Calculated properties

Ti(CH3)Cl3* → TiCl3* + CH3* on C54-TiSi2(111) (Si-terminated) with 17.6 Ti/nm² preadsorbed, slab cell with a surface area of 1.36 nm² by harmonic transition-state theory on RPBE//rev-vdW-DF2 (remark: the program warned about an electronic state; it may split as it lands; may be too fast, as any rise to the separated fragments isn't counted) -> log10(k_1/s⁻¹), forward step, T = 200 °C 6.0, log10(k_1/s⁻¹), forward step, T = 300 °C 7.2, log10(k_1/s⁻¹), forward step, T = 400 °C 8.1
Hf(CH3)* dissociation to Hf* + CH3* on the Si-terminated (210) surface of HfSi, axes ordered b < c < a by harmonic transition-state theory on rev-vdW-DF2 (remark: this method missed its lab check on barriers) -> log10(k_1/s⁻¹), forward step, T = 200 °C -2.0, log10(k_1/s⁻¹), forward step, T = 300 °C 0.6, log10(k_1/s⁻¹), forward step, T = 400 °C 2.5, log10 of the site-normalized backward rate constant in s⁻¹ at unit coverages, 300 °C 10.3
Ni(CH2CHCH2)2* → Ni(CH2CHCH2)* + CH2CHCH2* on the (111) face of NiSi, Ni/Si-terminated, with 2.6 N(CH3)2 nm⁻² preadsorbed, slab cell with a surface area of 1.16 nm² by harmonic transition-state theory on r²SCAN+rVV10//rev-vdW-DF2 (remark: the same calculation in rev-vdW-DF2 missed its lab check on clean surfaces' barriers; the layer rearranges into a higher form than its reference, and a lower one may exist; no saddle was found on the path; may be too fast, as any rise to the separated fragments isn't counted) -> log10(k_1/s⁻¹), forward step, T = 200 °C 9.1, log10(k_1/s⁻¹), forward step, T = 300 °C 9.7, log10(k_1/s⁻¹), forward step, T = 400 °C 10.2
dissociation of adsorbed CHCHCHC into adsorbed CHCHC and CH on the (101) surface of θ-CuAl2, Al/Cu-terminated by harmonic transition-state theory on optB88-vdW//rev-vdW-DF2 (remark: the same calculation in rev-vdW-DF2 missed its lab check on barriers) -> log10(k_1/s⁻¹), forward step, T = 200 °C -2.0, log10(k_1/s⁻¹), forward step, T = 300 °C 0.6, log10(k_1/s⁻¹), forward step, T = 400 °C 2.4, log10 of the site-normalized backward rate constant in s⁻¹ at unit coverages, 300 °C 2.9
the reaction Ni(CH2CHCH2)(Cp)* → Ni(cyclo[CCHCHCHCH])(CH2CHCH2)* + H* on Si-terminated NiSi2(111) precovered with 5.2 H per nm², 1.15 nm² cell by harmonic transition-state theory on optB88-vdW//rev-vdW-DF2 (remark: the same calculation in rev-vdW-DF2 missed its lab check on clean surfaces' barriers; DFT didn't follow the whole path; may be too fast, as any rise to the separated fragments isn't counted) -> log10(k_1/s⁻¹), forward step, T = 200 °C 5.1, log10(k_1/s⁻¹), forward step, T = 300 °C 6.6, log10(k_1/s⁻¹), forward step, T = 400 °C 7.6, decadic logarithm of the reactive sticking coefficient at 300 °C in the absence of blocking by the layer 0.0
*Hf(NH3)Cl3 → *Hf(NH2)Cl3 + *H on the Hf/N-terminated HfN(100) facet by harmonic transition-state theory on r²SCAN+rVV10//rev-vdW-DF2 (remark: the same calculation in rev-vdW-DF2 missed its lab check on barriers; the barrier may be too low, as DFT didn't follow the whole path) -> log10(k_1/s⁻¹), forward step, T = 200 °C 11.1, log10(k_1/s⁻¹), forward step, T = 300 °C 11.3, log10(k_1/s⁻¹), forward step, T = 400 °C 11.4, log10 of the site-normalized backward rate constant in s⁻¹ at unit coverages, 300 °C -5.9
CF* decomposition to C* and F* over oxygen-covered Ru(0001) (3.9 O adatoms per nm²), slab cell with a surface area of 1.02 nm² by harmonic transition-state theory on rev-vdW-DF2 (remark: this method missed its lab check on clean surfaces' barriers) -> log10(k_1/s⁻¹), forward step, T = 200 °C 1.0, log10(k_1/s⁻¹), forward step, T = 300 °C 3.1, log10(k_1/s⁻¹), forward step, T = 400 °C 4.6, log10 of the site-normalized backward rate constant in s⁻¹ at unit coverages, 300 °C 1.8
reaction Al(dmap)(CH3)* → Al(dmap)* + CH3* on Al/Cu-terminated η2-CuAl(001) (axes b < c < a), dmap: 1-dimethylamino-2-propoxide by harmonic transition-state theory on optB88-vdW//rev-vdW-DF2 (remark: the same calculation in rev-vdW-DF2 missed its lab check on barriers; the barrier may be too low, as DFT didn't follow the whole path) -> log10(k_1/s⁻¹), forward step, T = 200 °C 3.5, log10(k_1/s⁻¹), forward step, T = 300 °C 5.1, log10(k_1/s⁻¹), forward step, T = 400 °C 6.3, log10 of the site-normalized backward rate constant in s⁻¹ at unit coverages, 300 °C 4.5
reaction AlH(Cp)* → Al(Cp)* + H* on Al/Co-terminated CoAl(110) by harmonic transition-state theory on rev-vdW-DF2 (remark: this method missed its lab check on barriers; an adsorbate's ring lies on the surface, and has nearly left its metal) -> log10(k_1/s⁻¹), forward step, T = 200 °C 12.9, log10(k_1/s⁻¹), forward step, T = 300 °C 12.9, log10(k_1/s⁻¹), forward step, T = 400 °C 12.9
elementary step CHCCCHCCHO* + O* → CHCCCHCCO* + OH* on Ir(100) by harmonic transition-state theory on r²SCAN+rVV10//rev-vdW-DF2 (remark: the same calculation in rev-vdW-DF2 missed its lab check on barriers; close to its periodic image, so may depend on the cell's size) -> log10 of the forward rate coefficient in s⁻¹ per surface site at 200 °C, for unit coverages of the reactants -4.4, log10 of the forward rate coefficient in s⁻¹ per surface site at 300 °C, for unit coverages of the reactants -1.1, log10 of the forward rate coefficient in s⁻¹ per surface site at 400 °C, for unit coverages of the reactants 1.1, log10 of the site-normalized backward rate constant in s⁻¹ at unit coverages, 300 °C -2.1
the reaction Al(CH3CH(CH2)CH3)(N(CH3)2)* → Al(CH3CH(CH2)CH3)* + N(CH3)2* on Al-terminated D023-ZrAl3(110) by harmonic transition-state theory on optB88-vdW//rev-vdW-DF2 (remark: the same calculation in rev-vdW-DF2 missed its lab check on barriers) -> log10(k_1/s⁻¹), forward step, T = 200 °C 5.8, log10(k_1/s⁻¹), forward step, T = 300 °C 7.2, log10(k_1/s⁻¹), forward step, T = 400 °C 8.1, log10 of the site-normalized backward rate constant in s⁻¹ at unit coverages, 300 °C 7.0
elementary step CH3CH(CH3)OH* + * → CH3C(CH3)OH* + H* on Pt(111) by harmonic transition-state theory on rev-vdW-DF2 (remark: this method missed its lab check on barriers; further bonds break past the saddle) -> log10(k_1/s⁻¹), forward step, T = 200 °C 9.8, log10(k_1/s⁻¹), forward step, T = 300 °C 10.4, log10(k_1/s⁻¹), forward step, T = 400 °C 10.8, log10 of the site-normalized backward rate constant in s⁻¹ at unit coverages, 300 °C 7.4, log10 of the reactive sticking probability at 300 °C -0.3